DFT results

compound  space group  case  method  remark  result
In-Zn-O in the amorphous phase (In:Zn at. ratio 1:3)  -  O atom (of a hydroxyl; neighbours Zn at 1.98 Å (which has 4 O), Zn at 2.09 Å (4 O), Zn at 2.13 Å (5 O); H at 1.026 Å; 1.03 Å from the defect) at interstitial H (charge +1; as a hydroxyl; nearest metals Zn at 2.3 Å, Zn at 2.3 Å, Zn at 2.5 Å, Zn at 2.5 Å and In at 2.6 Å)  r2SCAN meta-GGA  such values missed their lab check; a learned potential made the glass  quadrupole coupling C_Q of ¹⁷O -3.11 MHz; field-gradient asymmetry η 0.63
gas-phase protolysis Ni(acac)2 + HCl → Ni(acac)Cl + Hacac  -  Hacac: acetylacetone (enol), acac: acetylacetonate  transition-state theory with Eckart tunneling on PBE0-D3(BJ)//ωB97X-D3(BJ) (ωB97X-V for some structures)  the same calculation in ωB97M-V missed its lab check on rates; a ground state's spin is unsure; overstated, as the saddle lies below the reactants  log10 of the rate constant in cm³ molecule⁻¹ s⁻¹ (100 °C, high-pressure limit) -11.1; log10 of the rate constant in cm³ molecule⁻¹ s⁻¹ (200 °C, high-pressure limit) -11.5; log10 of the rate constant in cm³ molecule⁻¹ s⁻¹ (300 °C, high-pressure limit) -11.8; log10 of the rate constant in cm³ molecule⁻¹ s⁻¹ (400 °C, high-pressure limit) -12.0
MoAl5  P6322  r2SCAN structure  r²SCAN+SOC + Boltzmann transport with a constant mean free path  not checked against measurements  transverse orbital magnetoresistance Δρ/ρ (averaged over three axes, with field times mean free path at 100 T nm) 1.8 %; transverse orbital magnetoresistance Δρ/ρ (averaged over three axes, with field times mean free path at 1000 T nm) 40 %; longitudinal orbital magnetoresistance Δρ/ρ (averaged over three axes, with field times mean free path at 100 T nm) 0.17 %; longitudinal orbital magnetoresistance Δρ/ρ (averaged over three axes, with field times mean free path at 1000 T nm) 5.1 %
3C-SiC  F-43m  V on Si's site, charge +1, no free-carrier scattering, 1e20 defects/cm³  PBEsol (partly with r²SCAN force constants) + T-matrix and Boltzmann transport  the same calculation in r2SCAN missed its lab check on dopants that give free carriers; the defect's scattering is probably a little low; from a small supercell, whose images affect the defect strongly  mean phonon-defect scattering rate from the force-constant change alone (2 THz) 0.14 ns⁻¹; mean phonon-defect scattering rate from the force-constant change alone (3 THz) 0.74 ns⁻¹; mean phonon-defect scattering rate from the force-constant change alone (4 THz) 2.4 ns⁻¹; mean phonon-defect scattering rate from the force-constant change alone (6 THz) 11 ns⁻¹; mean phonon-defect scattering rate from the force-constant change alone (8 THz) 38 ns⁻¹; mean phonon-defect scattering rate from the force-constant change alone (12 THz) 37 ns⁻¹
(Lu, Ta):Hf0.5Zr0.5O2, antipolar orthorhombic Pbca, Lu/(all cations) = 12.5%, Ta/(all cations) = 12.5%  -  σ = 0, single SQS configuration, Hf12Zr12Lu4Ta4O64  r²SCAN+rVV10  -  volume per cation site 33.27 Å³
HfZrO4  P21  F on O's site, an ordered alloy, on the 2a site with 2 Zr + 1 Hf + 1 O neighbours at a mean 2.21 Å  r2SCAN meta-GGA  -  unpaired electrons (charge +1) 0.0; unpaired electrons (charge 0) 1; unpaired electrons (charge -1) 0.0
aqueous cleavage of the B-O bond of [B(OH)F2-OSiH3]⁻ (a cluster model of borosilicate glass) by F⁻  -  dissociative mechanism, 3 additional explicit waters, etchant concentration 1 mol/L  ωB97M-V/SMD//B3LYP-D4  this method missed its lab check; continuum solvation is poor at so high a charge  gas-phase electronic part of the Gibbs energy barrier at 25 °C 280.2 kJ/mol; continuum solvation part of the Gibbs energy barrier at 25 °C -212.5 kJ/mol; zero-point part of the Gibbs energy barrier at 25 °C 9.1 kJ/mol; thermal enthalpy part of the Gibbs energy barrier at 25 °C -1.8 kJ/mol; entropic (-TΔS) part of the Gibbs energy barrier at 25 °C 55.9 kJ/mol
cubic CoSi2  Fm-3m  off-center Ta on Co's site  RPBE + defect scattering theory  not checked against measurements  residual resistivity in the dilute limit 18.4 μΩ cm per at.%
gas-phase reaction InH2(iPr) → InH2 + iPr  -  -  a collision-limit estimate on CCSD(T)//PBE0-D3(BJ)  not checked against measurements  log10 of an upper bound on the high-pressure rate constant in s⁻¹ (200 °C) -7.3; log10 of an upper bound on the high-pressure rate constant in s⁻¹ (300 °C) -2.8; log10 of an upper bound on the high-pressure rate constant in s⁻¹ (400 °C) 0.3
H2* dissociation to 2 H* on CO/Mo(110) at a coverage of 7.1 CO/nm²  -  lateral cell area: 1.12 nm²  harmonic transition-state theory on optB88-vdW//rev-vdW-DF2  the same calculation in rev-vdW-DF2 missed its lab check on clean surfaces' barriers  log10 of the forward rate constant in s⁻¹ (200 °C) 12.2; log10 of the forward rate constant in s⁻¹ (300 °C) 12.3; log10 of the forward rate constant in s⁻¹ (400 °C) 12.5; log10 of the backward rate constant in s⁻¹ (300 °C, per site at unit coverages) 5.8; log10 of the reaction probability per collision from the gas (300 °C, if the layer doesn't block it) -0.4
amorphous HfO2 on amorphous In3GaZn2O8  -  Zn atom (bonded to 5 O at 1.90 to 2.16 Å; 6.9 Å into the amorphous In3GaZn2O8 from the interface) in a stack  HSE06 hybrid DFT  one small model of the interface  intrinsic-atomic-orbital (IAO) charge of Zn (ground state) 1.52 e
gaseous AsH2(iPr)⁺  -  doublet, cation of: isopropylarsine  ωB97X-D3(BJ)  -  As-H distance (center to ligand) 1.502 Å; As-C distance (center to ligand) 1.948 Å; smallest C-As-H angle 111 degrees; largest C-As-H angle 113 degrees; H-As-H angle 106 degrees
tetragonal WSi2  I4/mmm  free-standing 0.68 nm thick (110) film, 3-atomic-layer slab, ordered O adsorption on the top side at a coverage of 5.6 × 10¹⁴ atoms/cm², conduction along [1-1-1] at 300 K  r2SCAN meta-GGA  not checked against measurements  ballistic conductance per width (Fermi level shifted by -0.2 eV) 7.24 G₀/nm; ballistic conductance per width (Fermi level shifted by -0.1 eV) 7.16 G₀/nm; ballistic conductance per width (Fermi level shifted by +0.1 eV) 4.39 G₀/nm; ballistic conductance per width (Fermi level shifted by +0.2 eV) 3.65 G₀/nm
aqueous oxidation of the Si-Si bond of SiH2-SiH2 in the ring SiH2(SiH2)3 (a cluster model of amorphous silicon) by HO2⁻  -  3 additional explicit water molecules, 1 M etchant, stepwise oxidation, alternative to the lowest pathway found  DLPNO-CCSD(T)/CBS//B3LYP-D4 plus ωB97M-V/SMD solvation  this method missed its lab check  Gibbs energy barrier at 25 °C (largest rise from the reactants or any minimum reached first) 28.4 kJ/mol
Si(NHSiH3)(OSiH3)(OH)-OSiH3 + OH⁻ reaction in water (Si–O cleavage, silicon oxynitride cluster model)  -  microsolvated by 3 extra waters, 1 mol/L etchant, associative route  ωB97M-V/SMD//B3LYP-D4  this method missed its lab check  gas-phase electronic part of the Gibbs energy barrier at 25 °C 14.4 kJ/mol; continuum solvation part of the Gibbs energy barrier at 25 °C 26.3 kJ/mol; zero-point part of the Gibbs energy barrier at 25 °C -2.1 kJ/mol; thermal enthalpy part of the Gibbs energy barrier at 25 °C -3.7 kJ/mol; entropic (-TΔS) part of the Gibbs energy barrier at 25 °C 10.5 kJ/mol
rutile cell of 8 TiO2 formula units in which silicon replaces 1 of the titanium atoms  -  sp. gr. C2/m, zero applied stress  HSE06 on r²SCAN+rVV10 geometries  not checked against measurements  calculated band gap 3.4 eV
amorphous multicomponent oxide with In, Ga and Zn cations in a mole ratio of 10:1:1  -  In atom (bonded to 6 O; 3.54 Å from the defect) at an O vacancy holding one H (charge +1; as H on metal; the missing O was bonded to 4 In; nearest metals In at 2.1 Å, In at 2.2 Å, In at 2.3 Å, In at 2.6 Å and In at 3.5 Å)  r2SCAN meta-GGA  such values missed their lab check, which had only other elements; a learned potential made the glass  quadrupole coupling C_Q of ¹¹⁵In -144 MHz; field-gradient asymmetry η 0.53
B1 MgO  -  V_Mg-V_O associate, charge -1, spin 1/2, about C4v symmetry, nucleus: O with 6 Mg at 2.09 to 2.11 Å, 6.33 Å from the atom with the most spin, mean of 4 alike  r²SCAN on HSE06 geometries  in a test radical the isotropic part was over 25% off the all-electron value  isotropic ¹⁷O hyperfine coupling a -1.43 MHz; axial ¹⁷O hyperfine coupling b (A∥ = a + 2b) -0.14 MHz
aqueous equilibrium [MoOF2(OH)2]⁻ + HF ⇌ [MoOF3(OH)(H2O)]⁻  -  -  LC-ωPBE-D3(BJ)/SMD//B3LYP-D4 with no outer waters  not checked against measurements, and ωB97M-V/SMD's mean absolute error on binding constants is 8.1 log units  log10 of the equilibrium constant at 25 °C 5.9
initially bare Ni(111), after adsorbing 1.6 Cl per nm²  -  reaction 1/2 Cl2(g) → Cl(surface), 0.62 nm² cell  RPBE//r²SCAN+rVV10  r2SCAN+rVV10 missed its lab check  mean reaction energy (from zero up to this coverage) -1.70 eV
bare Ru(0001) surface  -  reaction [C2H3O2]* + RuCpEt(CO)2 → [C2H3O2]Ru(C5H5)Et(CO)* + CO (RuCpEt(CO)2 = dicarbonyl(cyclopentadienyl)(ethyl)ruthenium) at a full inhibitor layer of acetic acid (bound by AcOH → C2H3O2* + ½ H2; 7.6 per nm²), less one molecule per cell,, A = 1.57 nm², P = 10 Pa  transition-state theory on optB88-vdW//r²SCAN+rVV10  not checked against measurements; from a constrained structure, not a true saddle; with estimated vibrations  log10 of the rate constant of the reaction from the adsorbed state in s⁻¹ (250 °C) -15.4
gaseous Rh(CO)(NH3)  -  name: ammine(carbonyl)rhodium  ωB97M-V//ωB97X-D3(BJ)  a ground state's spin is unsure  change in the cation's energy on relaxing from the neutral's geometry -0.20 eV
orthorhombic TiSi2  Fddd  point defect F_i, cell axes in order of increasing length a, b, c  RPBE + defect scattering theory  not checked against measurements; a host atom left its site as it relaxed  residual resistivity in the dilute limit (averaged over directions) 22.3 μΩ cm per at.%
an adatom of Pd on free-standing monolayer 1T-SnS2  -  -  dielectric-dependent range-separated hybrid r²SCAN  such values missed their lab check  transition level above valence band (+2/+1) 0.79 eV; transition level below conduction band (+2/+1) 2.79 eV; transition level relative to the vacuum level (+2/+1) -7.23 eV; transition level above valence band (+1/0) 1.43 eV; transition level below conduction band (+1/0) 2.15 eV; transition level relative to the vacuum level (+1/0) -6.59 eV
Ti on W's site beside a vacancy of S in free-standing monolayer 2H-WS2  -  -  HSE06 hybrid DFT  such sites, shapes and spins missed their lab check  Bader charge of the Ti atom (charge -1) 1.65 e; net spin moment (charge -2) 0.0 μB; distance from the Ti atom to its nearest neighbour, S (charge -2) 2.38 Å; Bader charge of the Ti atom (charge -2) 1.63 e
Sr2Pt2In  C2/c  r2SCAN structure, axes b < c < a  LAK + Boltzmann transport with a constant relaxation time  the same calculation in r2SCAN missed its lab check on Hall coefficients for a constant mean free path; a component's sign depends on the scattering that is assumed  ordinary weak-field Hall coefficient at 295 K (negative if electron-like) (averaged over directions) -10.6 ×10⁻¹⁰ m³/C
Si0.5Ge0.5(100)-(2×1), with one H on each dimer atom  -  reaction Si-H* + Ru(tmm)(CO)3 → Si-Ru(CO)3(tmm·H)* (Ru(tmm)(CO)3 = tricarbonyl(trimethylenemethane)ruthenium), 1.22 nm² cell, gas at 10 Pa  transition-state theory on optB88-vdW//r²SCAN+rVV10  r2SCAN+rVV10 missed its lab check on sticking probabilities; from a constrained structure, not a true saddle; one random arrangement of the alloy; with estimated vibrations  log10 of the net rate per site in s⁻¹, ignoring competing reactions (150 °C) -16.0; log10 of the net rate per site in s⁻¹, ignoring competing reactions (250 °C) -13.1; log10 of the net rate per site in s⁻¹, ignoring competing reactions (350 °C) -11.0; log10 of the net rate per site in s⁻¹, ignoring competing reactions (450 °C) -9.6
hexagonal TaN  P-62m  O trapped at a vacancy of N, oxygen with 5 Ta in its first coordination shell  r2SCAN meta-GGA  not checked against measurements  binding energy of interstitial O to the vacancy (positive if they attract, without zero-point energy) 1.99 eV; binding energy of interstitial O to the vacancy (positive if they attract, with zero-point energy) 2.02 eV
CH3C(CH)OH(ads) → CH3C(C)OH(ads) + H(ads) on the Ir(111) surface  -  -  harmonic transition-state theory on r²SCAN+rVV10//rev-vdW-DF2  the same calculation in rev-vdW-DF2 missed its lab check on barriers  log10 of the backward rate constant in s⁻¹ (300 °C, per site at unit coverages) 6.1
InI + F⁻ channel of DEA to gaseous InFI  -  -  ωB97M-V//ωB97X-D3(BJ)  not checked against measurements  thermochemical threshold energy at 0 K -0.44 eV
gas-phase reaction Zr(nPr)Cl3 → ZrHCl3 + propene  -  -  transition-state theory on r²SCAN-D4//PBE0-D3(BJ)  not checked against measurements; the saddle lies below the separated products  log10 of the high-pressure rate constant in s⁻¹ (200 °C) 0.9; log10 of the high-pressure rate constant in s⁻¹ (300 °C) 3.0; log10 of the high-pressure rate constant in s⁻¹ (400 °C) 4.5
the reaction CH2C* → CHC* + H* on W(110)  -  -  rev-vdW-DF2  not checked against measurements  reaction energy (each species adsorbed separately) -1.12 eV